PBEsol on r2SCAN geometries gives F on N's site (1.0 Å into the electrode from the electrode's outer plane that the polarization points towards; nearest its centre are F at 0.0 Å, Ti at 2.2 Å and Ti at 2.2 Å) in a stack of TiN(111)/orthorhombic Hf$_{0.5}$Zr$_{0.5}$O$_2$/TiN(111) stack with 5.6 additional O atoms per nm² (remark: atoms' shifts narrowly missed their lab check; one small model of the interface; the oxide has a head-to-head domain wall) an initial-state Ti 2p core-level shift (CLS) in binding energy due to the defect for a single atom at 2.2 Å from its centre (lower in value of 2 inequivalent sites there) of -0.20 eV, a mean initial-state Ti 2p core-level shift (CLS) in binding energy due to the defect for 2 atoms at 2.2 Å from its centre (higher in value of 2 inequivalent sets there) of -0.10 eV, a change in Ti 2p binding energy on introducing the defect (initial-state model, 2-atom average at 2.4 Å from the defect centre) of 0.03 eV, an initial-state shift in the 2p binding energy of one titanium atom caused by the defect centered 2.5 Å away of 0.02 eV, an initial-state shift in the 1s binding energy of one oxygen atom caused by the defect centered 2.7 Å away of 0.03 eV and an initial-state shift in the 1s binding energy of one oxygen atom caused by the defect centered 2.8 Å away of 0.05 eV.
LAK on r2SCAN geometries predicts that InGaZnO4 (R3m) with Ge on 25% of the Zn sites (3.1×10²¹ cm⁻³) (crystal with Ga and Zn in separate layers, periodic array of neutral dopants, at the undoped r2SCAN lattice, site symmetry m, no spin-orbit coupling) (remark: not checked against measurements; the host is distorted throughout the cell; the conduction band edge is ill-defined) has a dopant-induced shift of the lowest CBM sublevel of -1.101 eV, a CB-edge spectral weight in the lowest split level of 44 %, a doping-induced energy shift of the second level from the bottom of the split CB edge manifold of 0.973 eV and a CB-edge spectral weight in the 2nd-lowest split level of 47 %.
transition-state theory on r2SCAN+rVV10 with PBEsol's prefactor gives a single Mn atom adsorbed at a close-packed step of Rh(100) (remark: this method missed its lab check on barriers; the program warned about an electronic state; the slab's magnetism may be an artefact) a hopping rate per path along the step edge, at its foot, at 25 °C of 58000 s⁻¹, a hopping rate per path along the step edge, at its foot, at 100 °C of 2.2e+06 s⁻¹, a hopping rate per path along the step edge, at its foot, at 250 °C of 1.4e+08 s⁻¹ and a hopping rate per path along the step edge, at its foot, at 400 °C of 1.4e+09 s⁻¹.
PBEsol ΔSCF on r2SCAN+rVV10 geometries predicts that a C atom (in C4H12NSi; bonded to 3 H and N; one of 2 alike) of reacted SiMe3(NMe2) (split into C4H12NSi (on Ta), CH2 (on Ta) and H (on Ta)) on bare θ-TaN(0001), ending in Ta (coverage 1.12 per nm²) (remark: not checked against measurements; the surface is metastable, as it has a lower form; other products may be lower) has a core-level C 1s binding-energy shift (relative to C bonded to 3 H and N in gaseous SiMe3(NMe2), after adding the adsorbate-free surface's work function) of -0.42 eV.
PBEsol on r2SCAN+rVV10 geometries gives perovskite CaTiO$_3$ with 2 Ca replaced by Na and 2 Ti by Ta in a supercell of 8 formula units (one quasi-random cell, stress-free, space group P1, pseudocubic axes a ≤ b ≤ c) (remark: not checked against measurements) an average BEC of O along a of -3.06 e, an average O Born charge Z* parallel to b of -3.05 e and a site-averaged BEC of O along c of -2.94 e.
r2SCAN+rVV10//rev-vdW-DF2 gives hydrogen loss from adsorbed CH$_2$C (CH$_2$C* → CHC* + H*) on the Mo/Si-terminated (110) slab of tetragonal MoSi$_2$ (remark: the same calculation in rev-vdW-DF2 missed its lab check; a much lower path may exist) an E$_{TS}$ − E$_{IS}$, with the adsorbed reactant as initial state of 1.71 eV.
r2SCAN predicts that an O atom (neighbours Ga at 1.85 Å (which has 4 O), Zn at 1.99 Å (3 O), Zn at 2.07 Å (3 O), Zn at 2.10 Å (4 O); 2.45 Å from the defect) at an O vacancy (charge 0; the missing O was bonded to 1 Ga and 3 Zn; nearest metals Ga at 1.4 Å, Zn at 1.7 Å, Zn at 1.7 Å, Zn at 2.3 Å and Zn at 3.3 Å) in amorphous InGaZnO_x (In/Ga/Zn molar ratio 1/1/2) (remark: not checked against measurements; a learned potential made the glass; with the core hole its sign may differ) has a ΔE$_B$(O 1s, initial state) with respect to the pristine-film O average of 0.23 eV and an O 1s binding energy shift in the initial-state approximation, relative to the same atom without the defect of 0.42 eV.
ωB97M-V//r2SCAN+rVV10 with a CCSD(T) cluster correction predicts that the reaction O-H* + O-SnCl3* → (O)2SnCl2* + HCl (later ligand exchange; following O-H* + SnCl4 → O-SnCl3* + HCl; the grafted Sn is bonded to one O and one OH of the surface) on amorphous SiO$_2$ surface bearing 4.1 OH groups per nm² (1.45 nm² cell) (remark: r2SCAN+rVV10 missed its lab check on barriers; one patch of a glass that a learned potential made) has an activation energy barrier (E$_a$) of 1.01 eV, an energy barrier of the reverse surface reaction, from adsorbed products of 0.53 eV and an overall reaction barrier, maximum energy rise from any state to a subsequent state, including product desorption of 1.01 eV.
HISS gives an O vacancy with added F near the SiO$_2$/Si(001) interface (model 3) (0.4 Å into the amorphous SiO2 from interface 1) (remark: one site in one model; shallow levels aren't counted; the passivant doesn't stay bonded at the defect; its rebonding leaves an atom further out short of a bond; its depth differs with its charge) a thermodynamically stable charge state with the Fermi level at the Si valence band maximum of 1 e and a stable defect charge at the n-type limit of the Si gap (E$_F$ = E$_{CBM}$) of 0.00 e.
one-shot HSE06 on r2SCAN+rVV10 orbitals and geometries gives an isolated slab with 6 metal-atom layers built from bulk P21/c HfO$_2$ in the ($\bar{1}$11) orientation (bare, doped with 1 Ca for Hf and 1 O vacancy per 44 Å² cell, dopants in the second cation layer) (remark: not checked against measurements; includes a move of the O vacancy to the surface; the k-mesh can miss a band edge) an E$_{vac}$ − E$_{CBM}$ at the surface near the dopants of 1.69 eV.
harmonic transition-state theory on rev-vdW-DF2 predicts that the reaction Al(CH$_3$)$_3$* → Al(CH$_3$)$_2$* + CH$_3$* on Al/Co-terminated CoAl(110) precovered with 3.3 PF$_3$ per nm² (0.91 nm² cell) (remark: this method missed its lab check on clean surfaces' barriers; an adsorbed state may be short-lived; no saddle, as the path falls straight to the products; DFT didn't follow the whole path) has a log₁₀(k_−1/s⁻¹), reverse step, per site with θ = 1 for each reacting adsorbate, T = 300 °C of -0.3.
transition-state theory with Eckart tunneling on CCSD(T)//ωB97X-D3(BJ) gives the reaction of MoCl$_4$ with CH$_3$SH to form Mo(CH$_3$S)Cl$_3$ and HCl in the gas phase (remark: the same calculation in ωB97M-V missed its lab check on rates; its basis overbinds saddles with such heavy atoms, so the barrier is probably too low) a log10 k at 100 °C (high-pressure limit, k in cm³ molecule⁻¹ s⁻¹) of -17.4, a log10 k at 200 °C (high-pressure limit, k in cm³ molecule⁻¹ s⁻¹) of -16.6, a log10 k at 300 °C (high-pressure limit, k in cm³ molecule⁻¹ s⁻¹) of -16.1 and a log10 k at 400 °C (high-pressure limit, k in cm³ molecule⁻¹ s⁻¹) of -15.7.
r2SCAN+rVV10//rev-vdW-DF2 gives the decomposition of adsorbed cyclo[CH(CH$_3$)CH$_2$CH$_2$CH$_2$CH$_2$] into the adsorbates cyclo[C(CH$_3$)CH$_2$CH$_2$CH$_2$CH$_2$] and H on ScSi(010) terminated by Sc and Si (unit cell with c < a < b) (remark: not checked against measurements) a ΔE$_r$ (each adsorbed species calculated separately) of 0.07 eV.
HSE06 predicts that the point defect $\mathrm{Co_{Hf}}$ in hafnon (HfSiO$_4$) (charge 0, spin 5/2, about Cs symmetry, nucleus: O with 1 Si at 1.62 Å, 1 Co at 2.10 Å and 1 Hf at 2.10 Å, 2.1 Å from the atom with the most spin, mean of 2 alike) has a Fermi contact hyperfine coupling a$_{iso}$ of ¹⁷O of -10.8 MHz, a ¹⁷O anisotropic hfi parameter (A∥ − a)/2 of -4.86 MHz, a nuclear quadrupole coupling constant of ¹⁷O of 3.62 MHz, a quadrupole asymmetry parameter of 0.25, a Voronoi spin population of the atom of 0.130 electrons and an atomic s spin population ρ$_s$ (PAW sphere) of 0.007 electrons.
HSE06 gives O_i near the a-ZrO$_2$/a-Al$_2$O$_3$ interface (4.9 Å into the amorphous Al2O3 from interface 1, bonded to 2 Al + 1 O at charge +2, bonded to 4 Al at charge -2) (remark: one site in one model; this method missed its lab check; includes rebonding) a vertical transition level relative to the a-ZrO$_2$ valence band maximum, q = +1 → 0 of 3.17 eV, a lattice relaxation energy following the vertical +1 → 0 transition of 2.12 eV and a ΔQ (+1/0) of 9.0 amu^½ Å.
PBEsol on rescaled r2SCAN geometries predicts that interstitial Cl in Hf in P63/mmc (under 1 bar of Cl2, if no compound forms) (remark: not checked against measurements; beyond the dilute limit, so only a formal value) has a log₁₀ solubility of Cl (Cl/host atomic ratio) at 100 °C of 4.5, a log₁₀ solubility of Cl (Cl/host atomic ratio) at 400 °C of 0.3 and a log₁₀ solubility of Cl (Cl/host atomic ratio) at 800 °C of -1.6.
HSE06 predicts that interstitial vanadium (V, which isn't a vacancy) in zinc-blende SiGe in F-43m (an ordered alloy, charge +1, spin 2, about Td symmetry, nucleus: Ge with 4 Si at 2.38 to 2.40 Å, 4.89 Å from the atom with the most spin, mean of 4 alike) (remark: the ground state is unsure; a mean over unlike nuclei or directions; the isotropic part lacks core polarization) has a ⁷³Ge hyperfine principal value A$_1$ (ordered by increasing magnitude) of -3.05 MHz, an intermediate-magnitude principal value of the ⁷³Ge hyperfine tensor of -3.05 MHz and a germanium-73 hyperfine interaction along the principal axis of strongest coupling of -3.37 MHz.
r2SCAN + one-dimensional multiphonon theory with HSE06 coupling gives the $\mathrm{V_{O}}$-$\mathrm{V_{O}}$ associate in α-Al$_2$O$_3$ (net spin 0 μB at charge 0 and 1 μB at charge -1) (remark: such values missed their lab check badly, and real capture can be far faster) an electron capture cross-section σ$_n$ at 300 K via direct multiphonon emission, defect charge q = 0 before capture of 6.2e-14 cm².
PBEsol ΔSCF on r2SCAN+rVV10 geometries predicts that a surface Ti atom (bonded to 8 Si, and to N of the adsorbate; 0.1 Å below the adsorbate-free surface's top heavy atom) beside intact adsorbed NH on clean (001) face of TiSi$_2$ in the C54 structure (coverage 0.64 per nm²) (remark: its lab check passed, but had no case like this; the thin slab distorts; the surface is metastable, as it has a lower form; its calibration, in a metal, may not carry over) has an E$_B$(Ti 2p3/2) (E$_F$ = 0, calibrated to one experimental line) of 453.80 eV.
r2SCAN+rVV10 gives a shorted MIM capacitor with a wurtzite Al$_{0.86}$B$_{0.14}$N(0001) dielectric and Cu(111) electrodes (8 cation planes thick, ordered alloy with zigzag chains of the rarer cation, fcc Cu strained to fit the film, abrupt single-domain model, planes counted from the interface that the polarization points away from) (remark: not checked against measurements; the electrode is strained by up to 6.1%) a N(E$_F$) in cation plane 7 of 0.0041 per eV per cation and a N(E$_F$) in cation plane 8 of 0.027 per eV per cation.
r2SCAN with HSE06 band edges gives the point defect $\mathrm{B_{Ga}}$ in ordered Ga$_{0.75}$Al$_{0.25}$P in P$\bar{4}$3m, #215 (an ordered alloy, with the pure elements as reservoirs) (remark: not checked against measurements) a formation energy for E$_F$ in the middle of the band gap of 1.40 eV and a defect charge state q (E$_F$ at midgap) of 0.00 e.
CCSD(T)//ωB97X-D3(BJ) predicts that the gas-phase ion-pair formation e⁻ + YCl2(OiPr) → YCl(OiPr)⁺ + Cl⁻ + e⁻ (remark: not checked against measurements) has a thermochemical reaction threshold ΔE(0 K) of 7.71 eV.
HSE06 on r2SCAN+rVV10 geometries predicts that tetragonal P42/nmc HfO$_2$ with Mg and Mo substituting 3.12% and 3.12% of the cations, respectively (stress-free, one quasi-random Hf30MgMoO64 cell) (remark: not checked against measurements) has a computed VBM–CBM gap (counting any defect levels) of 3.5 eV.
r2SCAN predicts that Sn impurity at the Σ7 (321)[$\bar{1}$11] symmetric tilt grain boundary of face-centered cubic Ir (substituting for Ir 2.5 Å from the boundary plane, one solute atom per 0.83 nm²) (remark: this method missed its lab check) has an E$_{seg}$ relative to a substitutional site in bulk Ir (negative if bound) of -0.22 eV.